HSE12s+SOC run on In4PtPd3 [Pm, No. 6] finished: volume = 18.1 Å³/atom
optB88-vdW run on SnGeSi [P3m1, No. 156] finished: volume = 26.7 Å³/atom
OFR2 run on IrCaP [P-6m2, No. 187] finished: volume = 19.4 Å³/atom
r²SCAN+rVV10 run on NiCoTe4 [P2/m, No. 10] finished: volume = 22.7 Å³/atom
r²SCAN+SOC run on TiCu2Ga [Fm-3m] finished: volume = 13.2 Å³/atom
r²SCAN+SOC run on AlIrW6 [Pm-3, No. 200] finished: volume = 15.5 Å³/atom
r²SCAN+D3(BJ) run on TiZr3S8 [R-3m, No. 166], at 8 GPa finished: volume = 19.4 Å³/atom
MS-PBEl run on Zr2N2Te [P6_3/mmc, No. 194], -1% biaxial strain in the (0001) plane finished: volume = 16.6 Å³/atom